## SnSbSeF3 [P1]
r2SCAN meta-GGA results
heat of formation: -1.75 eV per atom

## BaAg2Tl [C2/m]
DFT (PBEsol) results
heat of formation: -0.21 eV per atom

## TlVO3 [R-3]
r²SCAN+rVV10 results
heat of formation: -2.08 eV per atom

## LiMg4Au5Ge5 [Imm2]
r2SCAN meta-GGA results
heat of formation: -0.34 eV per atom

## Sc3NbH8 [Pm-3m]
r2SCAN meta-GGA results
heat of formation: -0.66 eV per atom

## SrGa2H2 [P-3m1]
r²SCAN+rVV10 results
heat of formation: -0.53 eV per atom

## ReCoP [Pnma]
BEEF-vdW results
heat of formation: -0.30 eV per atom

## Li3FeF6 [C2]
r²SCAN+U results
heat of formation: -2.95 eV per atom

## CaBN [I4/mmm]
r2SCAN meta-GGA results
heat of formation: -1.02 eV per atom

## BeGa2Se4 [I-4]
r2SCAN meta-GGA results
heat of formation: -0.78 eV per atom

## KYSb4O12 [P-31m]
r2SCAN meta-GGA results
heat of formation: -1.97 eV per atom

## SrVO3F [Pnma]
r2SCAN meta-GGA results
heat of formation: -3.15 eV per atom

## Mg3(PO4)2 [R3]
r2SCAN meta-GGA results
heat of formation: -2.77 eV per atom
experiment: Mg3(PO4)2 (P21/c): formation enthalpy -3780.7 kJ/mol (298 K)

## Cs4NaHf3H2F19 [P21/m]
r2SCAN meta-GGA results
heat of formation: -3.48 eV per atom

## Ba2Ni2S [P63/mmc]
r2SCAN meta-GGA results
heat of formation: -0.80 eV per atom

## Y2MgSe4 [P2/m]
r²SCAN+rVV10 results
heat of formation: -1.94 eV per atom

## NiPt2Zn [P4/mmm]
r2SCAN meta-GGA results
heat of formation: -0.36 eV per atom

## CsAsO2 [Ama2]
r2SCAN meta-GGA results
heat of formation: -1.60 eV per atom

## RbCu3P [P4/nmm]
r²SCAN+rVV10 results
heat of formation: -0.15 eV per atom

## Ta2MoRe [Fm-3m]
DFT (PBEsol) results
heat of formation: -0.33 eV per atom

## Li2BaS2 [I4/mmm]
r²SCAN+rVV10 results
heat of formation: -1.87 eV per atom

## Li3PdO2F [Pmmm]
r2SCAN meta-GGA results
heat of formation: -1.95 eV per atom

## PdTeO3 [C2/m]
r²SCAN+rVV10 results
heat of formation: -0.82 eV per atom

## KAl(CN2)2 [I-42d]
r2SCAN meta-GGA results
heat of formation: -0.60 eV per atom

## InSn2Br5 [I4/mcm]
optB86b-vdW results
heat of formation: -0.79 eV per atom

## LiRu2Si2 [I4/mmm]
r2SCAN meta-GGA results
heat of formation: -0.42 eV per atom

## Hg3Ga2Te5I2 [Amm2]
r²SCAN+rVV10 results
heat of formation: -0.32 eV per atom

## Ga2GeO5 [C2/c]
r2SCAN meta-GGA results
heat of formation: -1.96 eV per atom

## La3Ac3B2N7 [Cm]
r²SCAN+rVV10 results
heat of formation: -1.51 eV per atom

## BaZnP2 [P21/m]
r²SCAN+rVV10 results
heat of formation: -0.83 eV per atom

## BaPt2Cd2 [I4/mmm]
DFT (PBEsol) results
heat of formation: -0.52 eV per atom

## CdTc2O7S [P3m1]
r2SCAN meta-GGA results
heat of formation: -1.31 eV per atom